At the ωB97M-V/C-PCM//B3LYP-D4 level, aqueous acidic Si–N hydrolysis in a silicon nitride cluster model (ring SiF2NH(SiH2NH)2, site SiF2-NH, acid H3O⁺) (associative pathway, second alternative to the lowest one located, 3 additional explicit waters, etchant concentration 1 mol/L) (remark: this method missed its lab check; rough, as a constrained structure stands in for a saddle; ωB97M-V's Si-N barriers are far below those from measured etch rates) shows a Gibbs energy of activation at 25 °C taken as the largest increase from the reactants or any preceding minimum of 64.5 kJ/mol.
At the ωB97M-V/SMD//B3LYP-D4 level, InF2(H2O)–OIn(OH)2(H2O) + H2O (aqueous In–O cleavage, In2O3 cluster model) (hydrolysis pathway, in pure water, 3 extra water molecules treated explicitly) (remark: this method missed its lab check; the metal has fewer neighbors than in many solids, so may react far more easily than its film; the metal may hold too few waters; ωB97M-V's barriers on metals are below measured ones; forms with a further bridge, which can be much lower, were left out) shows a Gibbs energy of activation at 25 °C taken as the largest increase from the reactants or any preceding minimum of 52.5 kJ/mol and a log10 of the per-bond transition state theory rate in s⁻¹ at 25 °C in pure H2O of 3.6.
According to r²SCAN-D4/SMD//B3LYP-D4, the aqueous cleavage of the Y-O bond of YCl2(H2O)-OY(OH)2(H2O) (a cluster model of Y2O3) by HF with H3O⁺ (3 further explicit waters, etchant at 1 mol/L, its parts already together, a path on which the metal first binds the new group) (remark: this method missed its lab check; the metal has fewer neighbors than in many solids, so may react far more easily than its film; the metal may hold too few waters; ωB97M-V's barriers on metals are below measured ones; forms with a further bridge, which can be much lower, were left out) has a Gibbs energy of activation at 25 °C taken as the largest increase from the reactants or any preceding minimum of 50.6 kJ/mol and a log₁₀(k_TST/s⁻¹) per bond (25 °C, [preassociated etchant] = 1 M) of 3.9.
At the r²SCAN-D4/SMD//B3LYP-D4 level, the aqueous cleavage of the Si-O bond of Si(CH3)3-OH (a cluster model of a low-k organosilicate) by F⁻ (3 further explicit waters, etchant at 1 mol/L, associative path) (remark: this method missed its lab check) shows a Gibbs energy of activation at 25 °C taken as the largest increase from the reactants or any preceding minimum of 89.2 kJ/mol and a log10 of the pseudo-first-order Eyring rate constant per bond in s⁻¹ at 25 °C and 1 mol/L etchant of -2.8.
According to LC-ωPBE-D3(BJ)/SMD//B3LYP-D4, NH3-facilitated water attack on cluster-modeled MoO3 (MoO2(OH)-OMoO2OH) with Mo-O bond rupture in an aqueous medium (hydrolysis reaction, 3 additional explicit waters, etchant concentration 1 mol/L) (remark: this method missed its lab check; the metal has fewer neighbors than in many solids, so may react far more easily than its film; the metal may hold too few waters; ωB97M-V's barriers on metals are below measured ones; forms with a further bridge, which can be much lower, were left out) has a Gibbs energy of activation at 25 °C taken as the largest increase from the reactants or any preceding minimum of 36.3 kJ/mol and a log10 of the pseudo-first-order Eyring rate constant per bond in s⁻¹ at 25 °C and 1 mol/L etchant of 6.4.
According to LC-ωPBE-D3(BJ)/SMD//B3LYP-D4, Si–Ge bond cleavage in SiH2(GeH3)-GeH3 (a cluster model of SiGe) by F⁻ in aqueous solution (explicit solvation by 3 further H2O, 1 mol dm⁻³ etchant, by an associative mechanism) (remark: this method missed its lab check; ωB97M-V's barriers for Ge and SiGe are far above those from measured etch rates) has a Gibbs energy of activation at 25 °C taken as the largest increase from the reactants or any preceding minimum of 101.3 kJ/mol and a log10 of the pseudo-first-order Eyring rate constant per bond in s⁻¹ at 25 °C and 1 mol/L etchant of -5.0.
According to PBE0-D3(BJ)/SMD//B3LYP-D4, the Hf(OH)3-OHf(OH)3 + HF2⁻ + NH4⁺ reaction (aqueous, Hf-O cleavage, HfO2 cluster model) (extra explicit H2O: 3, etchant: 1 mol/L, preassociated, pathway: metal binds incoming ligand first) (remark: this method missed its lab check; the metal has fewer neighbors than in many solids, so may react far more easily than its film; the metal may hold too few waters; ωB97M-V's barriers on metals are below measured ones; forms with a further bridge, which can be much lower, were left out) has a Gibbs free energy of activation ΔG‡ at 25 °C for the greatest climb from the reactants or any previously reached minimum (whether or not on the path) of 73.3 kJ/mol and a log₁₀(k_TST/s⁻¹) per bond (25 °C, [preassociated etchant] = 1 M) of 0.0.
At the ωB97M-V/C-PCM//B3LYP-D4 level, the aqueous cleavage of the Si-N bond of Si(OPO(OH)2)(OH)2-NHSiH3 (a cluster model of nitride in phosphoric acid) by F⁻ (explicit solvation by 3 further H2O, 1 mol dm⁻³ etchant, by an associative mechanism) (remark: this method missed its lab check; ωB97M-V's Si-N barriers are far below those from measured etch rates) shows a Gibbs energy of activation at 25 °C taken as the largest increase from the reactants or any preceding minimum of 51.2 kJ/mol and a log10 of the pseudo-first-order Eyring rate constant per bond in s⁻¹ at 25 °C and 1 mol/L etchant of 3.8.